Within r2SCAN meta-GGA, an O atom (bonded to 3 In; 3.30 Å from the defect) at an O vacancy holding one H (charge -1; as H on metal; the missing O was bonded to 3 In; nearest metals In at 1.7 Å, In at 1.9 Å, In at 2.3 Å, Zn at 3.0 Å and In at 3.8 Å) in indium zinc oxide (amorphous, 5 In per 1 Zn) (remark: such values missed their lab check; a learned potential made the glass; it may ionize in a larger cell; metals trap two of the electrons, and in HSE06 such forms are almost never as stable as charge +1; the sign means little, as η is near 1) is found to have a ¹⁷O NMR quadrupolar coupling parameter C_Q of -4.74 MHz and a quadrupolar asymmetry parameter ηQ of 0.95.